hydroxyl-terminated α-Al2O3(0001) at a bridging OH coverage of 15.3 nm⁻², Si atom (in C4H12NSi; bonded to 2 H and N, and to O of the surface) of the adsorbed product of the step O-H* + SiH2(NEt2)2 → O-SiH2(NEt2)* + HNEt2, surface coverage 0.73 nm⁻² by r2SCAN ΔSCF on r2SCAN+rVV10 geometries (remark: not checked against measurements; the product may have lower forms) → core-level Si 2p3/2 binding-energy shift (relative to Si bonded to 2 H and 2 N in gaseous SiH2(NEt2)2) -0.59 eV, initial-state part of the Si 2p3/2 shift (relative to Si bonded to 2 H and 2 N in gaseous SiH2(NEt2)2) 0.12 eV, final-state (screening) part of the Si 2p3/2 shift (relative to Si bonded to 2 H and 2 N in gaseous SiH2(NEt2)2) -0.71 eV
Pt2Al3 (P-3m1), nitrogen displaced off-center from the platinum lattice site by GGA-PBEsol (remark: not checked against measurements) → formation energy above that of the most favorable N site, at the Pt-rich extreme where the formation energy of a native defect falls to zero 0.42 eV, formation energy above that of the most favorable N site, at the Al-rich extreme where the formation energy of a native defect falls to zero 0.00 eV, defect formation energy relative to the lowest-energy N site, with chemical potentials halfway between their extremes 0.00 eV
(0001)-oriented graphite, one impact of a neutral 14 eV Ar atom, 45° off-normal incidence, aimed along a line 1.90 Å from one top-layer C atom and 1.47 Å from another, substrate temperature 0 K, depths relative to the highest substrate atom, negative above it by r2SCAN molecular dynamics (remark: one trajectory, not a mean) → kinetic energy of the target slab 146.6 fs into the simulation 4.09 eV
amorphous Ga-Zn oxide (Ga:Zn = 5:1), Ga atom (neighbours O at 1.80, 1.84, 1.85 and 1.88 Å; nearest metal Ga at 3.09 Å; 4.49 Å from the defect) at an O vacancy holding one H (charge 0; as H on metal; the missing O was bonded to 3 Ga; nearest metals Ga at 1.7 Å, Ga at 1.9 Å, Ga at 2.1 Å, Ga at 3.4 Å and Ga at 3.5 Å) by LAK on r2SCAN geometries (remark: a learned potential made the glass; it may ionize in a larger cell; this form is never the stable one in HSE06) → local s spin magnetization inside the PAW sphere 0.010 electrons, p-electron spin moment of the atom within its PAW sphere 0.007 electrons, atomic d spin population ρ_d within the PAW radius 0.001 electrons
isolated neutral Re–Re diatomic system, lowest electronic state found, unrestricted calculation by scalar-relativistic r2SCAN → ⟨S²⟩ value at R = 0.45 Å 2.01, ⟨S²⟩ value at R = 0.5 Å 0.00, ⟨S²⟩ value at R = 0.6 Å 2.03, ⟨S²⟩ value at R = 0.7 Å 6.00, ⟨S²⟩ value at R = 0.8 Å 6.00, ⟨S²⟩ value at R = 0.9 Å 2.56
gas-phase ion-pair formation e⁻ + Ni(OH)(Me-amd) → Ni(OH)⁺ + Me-amd⁻ + e⁻, Me-amd: N,N'-dimethylacetamidinato by B2GP-PLYP-D3(BJ)//ωB97X-D3(BJ) (remark: not checked against measurements) → thermochemical threshold at 0 K 10.49 eV
the reaction SiH2F* → SiHF* + H* on Mo(110) by optB88-vdW//rev-vdW-DF2 (remark: not checked against measurements) → reaction energy E_rxn, non-interacting separate adsorbates -0.38 eV
monoclinic (P21/c) Hf0.5Zr0.5O2 with Mg on 9.38% of the cation sites and compensating vacancies on 4.69% of the O sites, stress-free, one quasi-random Zr15Hf14Mg3O61 cell by HSE (remark: not checked against measurements) → mean electronic dielectric constant 4.20
hydroxylated monoclinic ZrO2(-111) with 4.5 bridging OH nm⁻², HfCl4 adsorbed on a full inhibitor layer of bis(dimethylamino)dimethylsilane (bound by SiMe2(NMe2)2 + H* → SiC4H12N* + C2H7N; 2.3 per nm²), cell footprint 1.33 nm², gas pressure set to 10 Pa by transition-state theory on ωB97M-V//r2SCAN+rVV10 (remark: not checked against measurements; the reference layer relaxed to a lower form; with estimated vibrations) → log10 of the fractional coverage of physisorbed or chemisorbed intact molecules in equilibrium with the gas at 250 °C, not counting reactions -9.5
gas-phase reaction MoCl5 → MoCl4 + Cl by a collision-limit estimate on ωB97M-V//PBE0-D3(BJ) (remark: not checked against measurements) → upper bound on log10(k∞/s⁻¹) at 200 °C -1.3, upper bound on log10(k∞/s⁻¹) at 300 °C 1.8, upper bound on log10(k∞/s⁻¹) at 400 °C 4.0
HfO2 (polar orthorhombic Pca2₁) doped with Be on 3.12% of the cation sublattice and charge-balanced by vacancies on 1.56% of O sites, (001) film, -2% biaxial strain, Hf31BeO63 SQS cell, single domain, axis 1 = long axis, axis 3 ∥ P (fluorite reference) by GGA-PBEsol (remark: not checked against measurements) → effective d33 of a film clamped by its substrate, along the film normal -2.84 pm/V
cobalt monoaluminide (Pm-3m), O_i migration by RPBE + harmonic transition-state theory on rescaled r2SCAN geometries and vibrations (remark: not checked against measurements; run without spin, though r2SCAN would give the crystal moments; the barrier differs much at the rougher settings that chose the path; most of the impurity would be trapped at vacancies, so a measured diffusivity would be lower) → log₁₀ D (D in m²/s) at 100 °C -10.8, log₁₀ D (D in m²/s) at 400 °C -9.3, log₁₀ D (D in m²/s) at 800 °C -8.5, effective activation energy of diffusivity, −k_B d(ln D)/d(1/T), at 400 °C 0.26 eV, common logarithm of the diffusion frequency factor D₀ in m²/s at 400 °C -7.3
Si0.5Ge0.5(100)-(2×1) surface, each dimer atom capped by one H, etch step (*Si)2(*SiH)GeF + HF(g) → (*Si)(*SiH)GeF2 + *SiH (HF breaking the Ge-Si back bond), site with one Ge atom initially bonded to one F (1.76 Å) and three Si (2.40, 2.41, 2.45 Å), 1.22 nm² surface cell by transition-state theory on RPBE//r2SCAN+rVV10 (remark: r2SCAN+rVV10 missed its lab check on barriers; one random arrangement of the alloy) → log10 of the rate of passing over the activation barrier in s⁻¹ per available site, gas reactant at 1 Torr, 25 °C -22.5, log10 of the rate of passing over the activation barrier in s⁻¹ per available site, gas reactant at 1 Torr, 250 °C -11.5, log10 of the rate of passing over the activation barrier in s⁻¹ per available site, gas reactant at 1 Torr, 600 °C -5.6, log10 k (k in s⁻¹) at 25 °C, starting from the adsorbed state -15.3
aqueous-phase Si–Br cleavage through HF attack on a Si(SiH3)3–Br cluster representing silicon after halogen etching, 1 further explicit water, etchant at 1 mol/L, associative path by ωB97M-V/SMD//B3LYP-D4 (remark: this method missed its lab check; the change with temperature is unreliable; rough, as its top isn't a saddle) → activation free energy at 80 °C (largest rise from the reactants or any earlier minimum) 89.8 kJ mol⁻¹, log10 of the pseudo-first-order Eyring rate constant per bond in s⁻¹ at 80 °C and 1 mol/L etchant -0.4
H-covered Ge(001) 2×1 with one Sb atom bonded to the first atom as its dimer partner, reaction H* + H* → H2(g) (recombinative desorption) at neighbouring atoms of two dimers in one row (Ge-H and Ge-H), Sb not H-terminated, 2.56 nm² slab cell by HSE06-D3(BJ)//r2SCAN+rVV10 (remark: r2SCAN+rVV10 missed its lab check on barriers) → reaction barrier 1.72 eV, reverse barrier from the adsorbed products 0.23 eV
clean Cu(111), reaction BuNH2 → C4H10N* + H* (by C-H scission; BuNH2 = butylamine), cell footprint 0.88 nm², gas pressure set to 10 Pa by transition-state theory on r2SCAN+rVV10 (remark: this method missed its lab check on sticking probabilities; assumes that the H is carried off; the product is barely a minimum) → log10 of the net turnover frequency in s⁻¹ at 150 °C, neglecting competing reactions -0.3, log10 of the net turnover frequency in s⁻¹ at 250 °C, neglecting competing reactions 0.3, log10 of the net turnover frequency in s⁻¹ at 350 °C, neglecting competing reactions 0.3, log10 of the net turnover frequency in s⁻¹ at 450 °C, neglecting competing reactions 0.4
fluorine-on-oxygen substitutional defect in amorphous indium-gallium-zinc oxide (In:Ga:Zn molar ratio of 4:2:3), parent site O, CN = 3: Ga (1.85 Å), In (2.09 Å), In (2.14 Å) by HSE (remark: a learned potential made the glass; not checked against measurements; one site in one model) → (1+/1-) transition level below the conduction band -0.68 eV
MoSi2 (I4/mmm), Nb on Mo's site by r²SCAN → Ω_rel (supercell size: 225 sites) 3.5 Å3, minimum interatomic distance between the defect atom and Si 2.62 Å, QTAIM charge of the Nb defect atom 0.75 e
potassium interstitial in amorphous WN, initially placed in the largest voids and relaxed, averaged over sites by PBEsol on r2SCAN geometries (remark: the same calculation in r2SCAN missed its lab check; a learned potential made the glass; a lower path may be missing; some hops end in hardly any well; other atoms move most in some hops; single hops understate the barrier to diffusion) → lowest barrier for a single hop 3.27 eV, solution energy at the transition state of the lowest-barrier hop (bulk K reference) 4.32 eV
fluorite-structured CoSi2(111)-Si surface with 1 Ru adatom/cell, cut leaving the top layer 0.77 Å over a (Co) layer, lateral cell area 147 Å² by r²SCAN (remark: not checked against measurements) → k∥-conserving fraction of electron reflection 0.58, probability of electron reflection into another band 0.46
gaseous HfCp(OH)2, name: (cyclopentadienyl)dihydroxohafnium by ωB97M-V//ωB97X-D3(BJ) → ΔE for cation relaxation from the neutral equilibrium structure -0.12 eV
Sr-doped antipolar orthorhombic Pbca ZrO2 with 3.12% Sr on the cation sites and 1.56% charge-compensating O vacancies on the O sites, on a (001) polar-phase template at +1% epitaxial strain, in its own energetically favored orientation, one Zr31SrO63 quasirandom configuration by r2SCAN+rVV10 → volume per cation site 34.17 Å3, mean biaxial stress (tension positive) 2.4 GPa
clean W(110), dichlorobis(cyclopentadienyl)hafnium adsorbed on a full inhibitor layer of aniline (bound by aniline → C6H6N* + ½ H2; 2.0 per nm²), less one molecule per cell,, 1.48 nm² of surface per supercell by transition-state theory on optB88-vdW//r2SCAN+rVV10 (remark: not checked against measurements; with estimated vibrations) → activation energy for molecular desorption from the Arrhenius equation at 250 °C 1.45 eV, base-10 logarithm of the rate constant for desorption of the intact molecule in s⁻¹ at 150 °C 1.5, base-10 logarithm of the rate constant for desorption of the intact molecule in s⁻¹ at 250 °C 4.8, base-10 logarithm of the rate constant for desorption of the intact molecule in s⁻¹ at 350 °C 7.0
tetragonal P42/nmc phase of HfO2 with Mo substituting on 12.5% of the cation sublattice, charge-balanced by vacancies on 6.25% of the cation sites, relaxed lattice parameters and positions (zero stress), one Hf26Mo4O64 SQS, no configurational averaging by r2SCAN+rVV10 (remark: the tetragonal cell is distorted, and is tetragonal only on average) → mean net Bader charge of Mo 2.85 e, mean net Bader charge of Hf 2.74 e, mean net Bader charge of O -1.29 e
gas-phase reaction [MoCl5]2 → 2 MoCl5 by r2SCAN-D4//PBE0-D3(BJ) (remark: not checked against measurements; a ground state's spin is unsure) → dissociation enthalpy at 298 K 51.9 kJ mol⁻¹
IrF5* + AlH3F* → IrHF5* + AlH2F* on Ir(111) by harmonic transition-state theory on optB88-vdW//rev-vdW-DF2 (remark: the same calculation in rev-vdW-DF2 missed its lab check on barriers; a bond is so stretched that an adsorbate may be little more than its pieces; the barrier may be far too high, as the path may not begin at the reactant's lowest pose; no saddle, and the path may rise further) → log10 of the forward rate constant in site⁻¹ s⁻¹ at 200 °C and unit coverages -10.9, log10 of the forward rate constant in site⁻¹ s⁻¹ at 300 °C and unit coverages -6.8, log10 of the forward rate constant in site⁻¹ s⁻¹ at 400 °C and unit coverages -4.0, log₁₀(k_−1/s⁻¹), reverse step, per site with θ = 1 for each reacting adsorbate, T = 300 °C -1.3
IGZO (R3m), interstitial H atom (H_i) by HSE → nearest-neighbour distance d_NN of H (neighbour: O), charge +1 0.96 Å
single Ti atom on freestanding h-BN monolayer with a 21.8° tilt grain boundary of pentagon-heptagon (5-7) pairs containing N-N bonds, landing site when arriving from above by r2SCAN+rVV10 (remark: this method missed its lab check) → vertical displacement from the sheet midplane, upward positive 2.06 Å
khatyrkite (copper dialuminide), Ir dopant on a Cu site (Ir_Cu) by r²SCAN (remark: not checked against measurements) → defect relaxation volume 4.4 Å3, biaxial strain coefficient of the formation energy, (001) plane, tensile strain positive -39 meV/%, formation energy change per unit tensile strain under [100] uniaxial stress -12 meV/%
reaction Hacac* → acac* + H* on Ru/Si-terminated CsCl-type RuSi(110), Hacac: acetylacetone (enol), acac: acetylacetonate by optB88-vdW//rev-vdW-DF2 (remark: not checked against measurements) → reaction energy E_rxn, non-interacting separate adsorbates -0.13 eV
CH3NH adsorbed on IrAl(110) exposing both Al and Ir atoms by rev-vdW-DF2 → d(N_ads–Al_surf), shortest 1.95 Å, d(N_ads–Ir_surf), shortest 2.20 Å, C–H bond length in the adsorbate 1.10 Å, C–N bond length in the adsorbate 1.47 Å, N–H bond length in the adsorbate 1.02 Å
scandium monosilicide (Cmcm), Sc antisite on the Si site (Sc_Si) by LAK + defect scattering theory (remark: not checked against measurements) → Tr(Δρ_0)/(3c) (c → 0) 74.4 μΩ cm per at.%